Simulation summary

A freestanding 2.32-nm-thick (110)-oriented thin film of RuAl (ruthenium monoaluminide) (No. 221) (11 atomic layers) was studied in r²SCAN (remark: magnetic here, unlike the bulk, perhaps spuriously), where its optimized spacing between layers 1 and 2, counted from the top surface equals 2.093 angstrom, its optimized spacing between layers 2 and 3, counted from the top surface equals 2.100 angstrom and its optimized spacing between layers 3 and 4, counted from the top surface equals 2.110 angstrom. Within r²SCAN, a freestanding 0.94-nm-thick (110)-oriented thin film of Nb (columbium) (No. 229) (4 atomic layers) is found to have an optimized spacing between layers 1 and 2, counted from the top surface of 2.230 angstrom, an optimized spacing between layers 2 and 3, counted from the top surface of 2.362 angstrom and an optimized spacing between layers 3 and 4, counted from the top surface of 2.230 angstrom. A free-standing 1.95 nm thick (100) film of IrAl (Pm-3m) (13 atomic layers, both faces Al-terminated) was studied in r²SCAN (remark: the relaxation wasn't fully converged; magnetic here, unlike the bulk, perhaps spuriously), where its optimized spacing between layers 1 and 2, counted from the top surface equals 1.480 angstrom, its optimized spacing between layers 2 and 3, counted from the top surface equals 1.544 angstrom and its optimized spacing between layers 3 and 4, counted from the top surface equals 1.520 angstrom. Within r²SCAN, a free-standing 0.72 nm thick (100) film of Cu (Fm-3m) (4 atomic layers, with 7.8 Cl atoms/nm² adsorbed in an ordered layer on the top face) is found to have an optimized spacing between layers 1 and 2, counted from the top surface of 1.800 angstrom, an optimized spacing between layers 2 and 3, counted from the top surface of 1.814 angstrom and an optimized spacing between layers 3 and 4, counted from the top surface of 1.736 angstrom. Within PBEsol, a free-standing 0.69 nm thick (100) film of Co (Fm-3m) (4 atomic layers) is found to have an optimized spacing between layers 1 and 2, counted from the top surface of 1.655 angstrom, an optimized spacing between layers 2 and 3, counted from the top surface of 1.772 angstrom and an optimized spacing between layers 3 and 4, counted from the top surface of 1.655 angstrom. A freestanding 0.44-nm-thick (100)-oriented thin film of CoSi (cobalt monosilicide) (No. 198) (8 atomic layers, both faces Co/Si-terminated and cut 0.87 Å above the next Co/Si layer) was studied in r²SCAN (remark: the relaxation wasn't fully converged; magnetic here, unlike the bulk, perhaps spuriously), where its relaxed interlayer distance between layers 1 and 2 from the top (negative because their order is reversed) equals -0.033 angstrom, its optimized spacing between layers 2 and 3, counted from the top surface equals 0.637 angstrom and its optimized spacing between layers 3 and 4, counted from the top surface equals 0.147 angstrom. Within r²SCAN, a freestanding 0.63-nm-thick (110)-oriented thin film of RhAl (rhodium aluminide) (No. 221) (3 atomic layers, with 8 Cl atoms/nm² adsorbed in an ordered layer on the top face) is found to have an optimized spacing between layers 1 and 2, counted from the top surface of 2.115 angstrom and an optimized spacing between layers 2 and 3, counted from the top surface of 2.069 angstrom. Within PBEsol, a freestanding 0.8-nm-thick (110)-oriented thin film of CoAl (cobalt monoaluminide) (No. 221) (4 atomic layers, with 8.9 O atoms/nm² adsorbed in an ordered layer on the top face) is found to have an optimized spacing between layers 1 and 2, counted from the top surface of 2.048 angstrom, an optimized spacing between layers 2 and 3, counted from the top surface of 1.988 angstrom and an optimized spacing between layers 3 and 4, counted from the top surface of 2.011 angstrom. A free-standing 2.2 nm thick (111) film of Rh (Fm-3m) (10 atomic layers) was studied in r²SCAN (remark: magnetic here, unlike the bulk, perhaps spuriously), where its optimized spacing between layers 1 and 2, counted from the top surface equals 2.155 angstrom, its optimized spacing between layers 2 and 3, counted from the top surface equals 2.180 angstrom and its optimized spacing between layers 3 and 4, counted from the top surface equals 2.205 angstrom. A free-standing 0.72 nm thick (110) film of Al3Sc (Pm-3m) (5 atomic layers, both faces Al-terminated, with 4.2 N atoms/nm² adsorbed in an ordered layer on the top face) was studied in r²SCAN, where its optimized spacing between layers 1 and 2, counted from the top surface equals 1.330 angstrom, its optimized spacing between layers 2 and 3, counted from the top surface equals 1.582 angstrom and its optimized spacing between layers 3 and 4, counted from the top surface equals 1.531 angstrom. A free-standing 1.8 nm thick (110) film of Pt (Fm-3m) (13 atomic layers) was studied in PBEsol, where its optimized spacing between layers 1 and 2, counted from the top surface equals 1.175 angstrom, its optimized spacing between layers 2 and 3, counted from the top surface equals 1.492 angstrom and its optimized spacing between layers 3 and 4, counted from the top surface equals 1.358 angstrom. A freestanding 1.78-nm-thick (101)-oriented thin film of MoSi₂ (moly disilicide) (No. 139) (18 atomic layers, both faces Si-terminated and cut 0.99 Å above the next Mo layer) was studied in r²SCAN, where its optimized spacing between layers 1 and 2, counted from the top surface equals 0.894 angstrom, its optimized spacing between layers 2 and 3, counted from the top surface equals 0.899 angstrom and its optimized spacing between layers 3 and 4, counted from the top surface equals 0.981 angstrom.